{"formula": "RhBi4Te", "sg": "C2/c", "xc": "r2SCAN+rVV10", "states at the Fermi level per eV per atom of its element (Rh 4d)": 0.49, "states at the Fermi level per eV per atom of its element (Bi 6s)": 0.018, "states at the Fermi level per eV per atom of its element (Bi 6p)": 0.35, "states at the Fermi level per eV per atom of its element (Te 5s)": 0.027, "states at the Fermi level per eV per atom of its element (Te 5p)": 0.32}
{"formula": "Ni₅GeAs₂", "sg": "Immm", "xc": "DFT-r2SCAN", "states at the Fermi level per eV per atom of its element (Ni 3d)": 0.68, "states at the Fermi level per eV per atom of its element (Ge 4s)": 0.043, "states at the Fermi level per eV per atom of its element (Ge 4p)": 0.39, "states at the Fermi level per eV per atom of its element (As 4s)": 0.082, "states at the Fermi level per eV per atom of its element (As 4p)": 0.38}
{"formula": "FeNi₃Rh₂", "sg": "C2/m", "xc": "DFT-r2SCAN", "states at the Fermi level per eV per atom of its element (Fe 3d)": 0.50, "states at the Fermi level per eV per atom of its element (Ni 3d)": 0.82, "states at the Fermi level per eV per atom of its element (Rh 4d)": 0.75}
{"formula": "FeNi6As", "sg": "P4/mmm", "xc": "DFT-r2SCAN", "states at the Fermi level per eV per atom of its element (Fe 3d)": 0.18, "states at the Fermi level per eV per atom of its element (Ni 3d)": 0.86, "states at the Fermi level per eV per atom of its element (As 4s)": 0.030, "states at the Fermi level per eV per atom of its element (As 4p)": 0.38}
{"formula": "SrCu₄Si", "sg": "Cmmm", "xc": "DFT-r2SCAN", "states at the Fermi level per eV per atom of its element (Sr 4d)": 0.68, "states at the Fermi level per eV per atom of its element (Cu 3d)": 0.12, "states at the Fermi level per eV per atom of its element (Si 3p)": 0.51}
{"formula": "V₂IrPd", "sg": "P4/mmm", "xc": "DFT-r2SCAN", "states at the Fermi level per eV per atom of its element (V 3d)": 0.99, "states at the Fermi level per eV per atom of its element (Ir 5d)": 0.35, "states at the Fermi level per eV per atom of its element (Pd 4d)": 0.14}
{"formula": "Ca₄AgAu₃", "sg": "Pmm2", "xc": "DFT-r2SCAN", "states at the Fermi level per eV per atom of its element (Ca 3d)": 0.56, "states at the Fermi level per eV per atom of its element (Ag 4d)": 0.031, "states at the Fermi level per eV per atom of its element (Au 5d)": 0.043}
{"formula": "BaNiRuAs₂", "sg": "I4̄m2", "xc": "DFT-r2SCAN", "states at the Fermi level per eV per atom of its element (Ba 5d)": 0.64, "states at the Fermi level per eV per atom of its element (Ni 3d)": 0.67, "states at the Fermi level per eV per atom of its element (Ru 4d)": 1.09, "states at the Fermi level per eV per atom of its element (As 4s)": 0.028, "states at the Fermi level per eV per atom of its element (As 4p)": 0.41}
{"formula": "SrInSn₄", "sg": "F4̄3m", "xc": "DFT-r2SCAN", "states at the Fermi level per eV per atom of its element (Sr 4d)": 0.27, "states at the Fermi level per eV per atom of its element (In 5s)": 0.15, "states at the Fermi level per eV per atom of its element (In 5p)": 0.39, "states at the Fermi level per eV per atom of its element (Sn 5s)": 0.14, "states at the Fermi level per eV per atom of its element (Sn 5p)": 0.36}
{"formula": "PaZrBr₅", "sg": "P2₁/m", "xc": "r2SCAN+rVV10", "states at the Fermi level per eV per atom of its element (Pa 6d)": 0.12, "states at the Fermi level per eV per atom of its element (Pa 5f)": 0.41, "states at the Fermi level per eV per atom of its element (Zr 4d)": 0.031, "states at the Fermi level per eV per atom of its element (Br 4p)": 0.006}
{"formula": "Cs3CeCu2Br9", "sg": "P-3m1", "xc": "r2SCAN+rVV10", "states at the Fermi level per eV per atom of its element (Ce 5d)": 0.055, "states at the Fermi level per eV per atom of its element (Ce 4f)": 5.44, "states at the Fermi level per eV per atom of its element (Cu 3d)": 1.36, "states at the Fermi level per eV per atom of its element (Br 4p)": 0.18}
{"formula": "Mo₂SiP", "sg": "Imm2", "xc": "DFT-r2SCAN", "states at the Fermi level per eV per atom of its element (Mo 4d)": 0.85, "states at the Fermi level per eV per atom of its element (Si 3p)": 0.13, "states at the Fermi level per eV per atom of its element (P 3p)": 0.13}